First-principles data

CuSn [P6/mmm, no. 191] | HSE03 (remark: without LO-TO splitting) | highest Γ-point phonon frequency 189 cm-1